DFT results

At the DFT (r2SCAN) level, monoclinic Pd4Pt4Rh (space group Cm, no. 8) shows a DOS near E_F (about ±0.4 eV) of 1.599 states/eV per atom and an alloy formation enthalpy from the I4/mmm parent compounds RhPt8 and RhPd8 of -23.15 meV/atom.
According to DFT (r2SCAN), orthorhombic Al2BiO8Sb (space group Cmmm, no. 65) has an E_form of -2.1 eV per atom.
According to hybrid DFT (HSE06), the (010) facet of orthorhombic Al2Ge2Sr3 (space group Immm, no. 71) (7.2 Å thick layer) has a vacuum work function of 3.3 eV.
According to DFT (LDA), rhombohedral ScSe3Si (space group R-3, no. 148) has a theoretical E_g^dir of 1.258 eV.
At the MACE-MPA-0 (machine-learned potential) level, ZrW2Mo3N6 (space group P312) shows a polycrystalline shear modulus in the Voigt-Reuss-Hill approximation of 169.8 GPa, a Young's modulus (Voigt–Reuss–Hill average) of 442.0 GPa, a C11 of 547.5 GPa, a C12 of 265.1 GPa, a C13 of 236.8 GPa and a C33 of 806.4 GPa.
At the DFT-PBEsol level, orthorhombic MgSc2SiSn (space group Pmc2_1, no. 26) shows an average volume per atom of 20 Å^3/atom.
According to DFT-PBEsol, a (110) film of La5ScZn4 (about 8 Å thick) has a vacuum work function of 3.1 eV.
According to hybrid DFT (HSE06), tetragonal HgMgTe4Zn2 (space group I-4, no. 82) has an average volume per atom of 32 Å^3/atom.
At the hybrid DFT (HSE06) level, a Cl atom occupying a S lattice site in orthorhombic ordered BaS0.25Se0.75 (space group Pmmm, no. 47) (1/4 substitution) shows a theoretical largest spacing between adjacent energy levels near the Fermi level of 2.735 eV and a theoretical energy separation between the highest filled and lowest empty states of 0.000 eV.
At the MACE-MPA-0 (machine-learned potential) level, an O atom occupying a N lattice site in hexagonal AsN2SbTi4 (space group P-6m2, no. 187) (1/8 substitution) shows a substitution energy E_sub of -1.1 eV.
According to HSE12s, the (111) facet of cubic CSc6Si2 (space group Fm-3m, no. 225) (5.0 Å thick layer) (remark: doubtful: it includes the strain energy of another functional's geometry) has a surface energy of 1.2 J m-2.
At the N12 level, the (001) surface of Hf2Pt3 (space group I4/mmm) (14.6 Å film) (remark: doubtful) shows a DOS near E_F (about ±0.2 eV) of 0.832 states/eV per atom.
At the DFT (r2SCAN) level, the neutral Te self-interstitial in triclinic Mo3S6Te2Ti (space group P1, no. 1) (24-atom supercell, referenced to the pure elements) (remark: doubtful: it includes the strain energy of another functional's geometry) shows a defect formation energy of 3.4 eV.
At the DFT (r2SCAN) level, the (11-20) surface of MgLa3Al2 (space group P-3m1) (8.0 Å film) shows a vacuum work function of 3.3 eV.
At the hybrid DFT (HSE06) level, the (101) surface of Nb3Pd2 (space group I4/mmm) (8.3 Å film) shows a vacuum work function of 4.2 eV.
According to DFT-PBEsol, the (001) facet of monoclinic O4RhTa (space group P2/c, no. 13) (10.2 Å thick layer) (remark: doubtful: the gap is so narrow that the bands may be crossed or inverted) has a theoretical E_g^dir of 0.546 eV.